1. Ag: PBE+D3(BJ) (remark: doubtful) DOS within ~0.2 eV of E_F 0.262 states/eV per atom
2. RuPt in R3̄m: DFT-LDA DOS within ~0.2 eV of E_F 1.358 states/eV per atom, Fermi velocity averaged over the Fermi surface 4.509 10⁵ m/s
3. TiSi in Cmmm, ε_biax = -2.4% in the (100) plane: WC DOS within ~0.2 eV of E_F 0.552 states/eV per atom
4. Zr2P in P-62m: GGA-PBEsol DOS within ~0.2 eV of E_F 0.679 states/eV per atom
5. α-NiS, ε_biax = +2.4% in the (0001) plane: r²SCAN DOS within ~0.2 eV of E_F 0.643 states/eV per atom, Fermi velocity averaged over the Fermi surface 3.546 10⁵ m/s, strain energy 10.72 meV atom⁻¹, mean in-plane stress σ_∥ (positive = tensile) 5.593 GPa
6. TiNb2TaC4 in P2/m, +4.5% uniaxial strain along [100], other dimensions held: LAK DOS within ~0.2 eV of E_F 0.340 states/eV per atom
7. TiMoS4 in Pm: optB88-vdW DOS within ~0.2 eV of E_F 0.619 states/eV per atom
8. InBPSb in Pmm2: GGA-PBEsol DOS within ~0.2 eV of E_F 0.445 states/eV per atom, Fermi velocity averaged over the Fermi surface 6.730 10⁵ m/s
9. CrFeBSb in Pmn2₁: GGA-PBE (remark: doubtful) DOS within ~0.2 eV of E_F 0.685 states/eV per atom
10. ZnAl2 in P-3m1: DFT-LDA DOS within ~0.2 eV of E_F 0.343 states/eV per atom, Fermi velocity averaged over the Fermi surface 12.90 10⁵ m/s
11. Li₂MnCoP₂ in P4̄m2, ε_biax = -1% in the (001) plane: PBE+rVV10L DOS within ~0.2 eV of E_F 0.569 states/eV per atom, strain energy 1.659 meV atom⁻¹, mean in-plane stress σ_∥ (positive = tensile) -1.989 GPa
12. HfZrNbN₃ in Imm2, ε_biax = +1.5% in the (100) plane: revPBE DOS within ~0.2 eV of E_F 0.357 states/eV per atom, strain energy 8.241 meV atom⁻¹, mean in-plane stress σ_∥ (positive = tensile) 7.054 GPa
13. TiTaCoAl₃ in Amm2, ε_biax = +1.5% in the (010) plane: GGA-PBEsol DOS within ~0.2 eV of E_F 0.468 states/eV per atom, strain energy 3.834 meV atom⁻¹, mean in-plane stress σ_∥ (positive = tensile) 2.893 GPa
14. Ag3Zn3CdSn in Pmm2, -0.8% biaxial strain in the (100) plane: r²SCAN (remark: doubtful: the k-mesh, or the interpolation on it, may be too coarse) DOS within ~0.2 eV of E_F 0.299 states/eV per atom
15. alpha-Ti in P63/mmc: TPSS DOS within ~0.2 eV of E_F 1.070 states/eV per atom, Fermi velocity averaged over the Fermi surface 2.808 10⁵ m/s
16. CdSnSeTe in Pmm2: rSCAN DOS within ~0.2 eV of E_F 0.114 states/eV per atom
17. hexagonal Sb₂Te: DFT-LDA (remark: doubtful) DOS within ~0.2 eV of E_F 0.087 states/eV per atom
18. Nb₄C₃N in Pm3̄m: GGA-PBE (remark: doubtful) DOS within ~0.2 eV of E_F 0.369 states/eV per atom
19. FeTe in Fm3̄m: rev-vdW-DF2 (remark: not the ground state) DOS within ~0.2 eV of E_F 2.330 states/eV per atom, Fermi velocity averaged over the Fermi surface 2.097 10⁵ m/s, degree of spin polarisation around E_F -77.14 %, maximum site-projected spin moment 2.487 μB, total energy with respect to the P63/mmc structure 316.8 meV atom⁻¹ [experiment: FeTe (P4/nmm): ordered moment 2.3 μB (for Fe, approximate)]
20. RuNi in R3̄m: SCAN DOS within ~0.2 eV of E_F 1.095 states/eV per atom, Fermi velocity averaged over the Fermi surface 4.276 10⁵ m/s
21. PbGeBiAs in R3m: r²SCAN DOS within ~0.2 eV of E_F 0.329 states/eV per atom, Fermi velocity averaged over the Fermi surface 10.39 10⁵ m/s
22. PdNiAs in P6̄2m: rSCAN DOS within ~0.2 eV of E_F 0.632 states/eV per atom
23. VSnAs₂Cl₂ in P2/m, P = 1.5 GPa: rVV10 DOS within ~0.2 eV of E_F 0.546 states/eV per atom, degree of spin polarisation around E_F 39.90 %, maximum site-projected spin moment 0.774 μB
24. Ir, P = 5 GPa: MS2 DOS within ~0.2 eV of E_F 0.846 states/eV per atom, Fermi velocity averaged over the Fermi surface 8.314 10⁵ m/s